DFT results

formula  space group  functional  states at the Fermi level [per eV per atom]
Nb6Ni16Ge7  Fm-3m  r2SCAN  0.64